DFT results

| crystal | symmetry | method | result |
|---|---|---|---|
| InAg4Sr | F-43m, #216 | r²SCAN | elastic shear modulus 24.0 GPa; modulus of elasticity 64.4 GPa; Poisson ratio 0.34; ρ 8.19 g/cm3; hydrostatic bulk modulus 68.4 GPa; elastic anisotropy index Aᵁ 0.30 |
| InTl2RbBr6 | R-3, #148 | r2SCAN+rVV10 | ΔEf -1.17 eV/atom |
| BiInNi2Ti2 | I-42d, #122 | r²SCAN | calculated band-gap energy 0.47 eV |
| La3CTe2 | C2/c, #15 | r2SCAN+rVV10 | reflectivity (450 nm) 30 %; reflectivity (550 nm) 32 %; reflectivity (633 nm) 33 %; reflectivity (650 nm) 33 % |
| CrIr2 | Pnma | r²SCAN | elastic constant C11 516 GPa; elastic constant C12 133 GPa; elastic constant C13 148 GPa; elastic constant C22 523 GPa; elastic constant C23 147 GPa; elastic constant C33 520 GPa |
| NaCuPaS3 | Cmcm | r²SCAN | total magnetic moment per atom 0.00 Bohr magnetons per atom |
| NpRhKS3 | Cmcm, #63 | r²SCAN | maximum integrated spin magnetization within an atomic sphere 3.07 μ_B |
| Ni2TeSe | Amm2, #38 | r²SCAN | 3d-projected local density of states at the Fermi level per eV per nickel atom 0.60; 5s-projected local density of states at the Fermi level per eV per tellurium atom 0.021; 5p-projected local density of states at the Fermi level per eV per tellurium atom 0.40; 4p-projected local density of states at the Fermi level per eV per selenium atom 0.32 |